gas-phase dissociative ionization e⁻ + SnMe2Et → SnMe2⁺ + C2H5 + 2 e⁻
functional: ωB97M-V//ωB97X-D3(BJ)
remark: not checked against measurements
Eth (thermochemical, 0 K): 9.13 eV

gas-phase negative ion formation via e⁻ + CH2FO → CH2F + O⁻, parent molecule: fluoromethoxy radical
functional: CCSD(T)//ωB97X-D3(BJ)
remark: not checked against measurements
Eth (thermochemical, 0 K): 2.88 eV

the gas-phase ion-pair formation e⁻ + GaCl(NMe2) → Ga(NMe2)⁺ + Cl⁻ + e⁻
functional: PBE0-D3(BJ)//ωB97X-D3(BJ)
remark: not checked against measurements
Eth (thermochemical, 0 K): 6.31 eV

gas-phase dissociative electron attachment e⁻ + SiH2(OiPr) → SiH2 + OiPr⁻
functional: B2GP-PLYP-D3(BJ)//ωB97X-D3(BJ)
remark: not checked against measurements
Eth (thermochemical, 0 K): 2.11 eV

gas-phase ion-pair formation e⁻ + SiCl(OEt) → Si(OEt)⁺ + Cl⁻ + e⁻
functional: ωB97M-V//ωB97X-D3(BJ)
remark: not checked against measurements
Eth (thermochemical, 0 K): 7.08 eV

gas-phase dissociative electron attachment e⁻ + Ni(acac) → Ni + acac⁻, acac: acetylacetonato
functional: r2SCAN-D4//ωB97X-D3(BJ)
remark: not checked against measurements; an electronic state is unsure
Eth (thermochemical, 0 K): 1.41 eV

Cl⁻ formation from gaseous IrCl(NH2) by electron-induced ion-pair dissociation, leaving Ir(NH2)⁺
functional: r2SCAN-D4//ωB97X-D3(BJ)
remark: not checked against measurements; a ground state's spin is unsure
Eth (thermochemical, 0 K): 8.59 eV

the gas-phase dissociative ionization e⁻ + CuCl(PH3) → Cu(PH3) + Cl⁺ + 2 e⁻
functional: ωB97M-V//ωB97X-D3(BJ)
remark: not checked against measurements
Eth (thermochemical, 0 K): 18.00 eV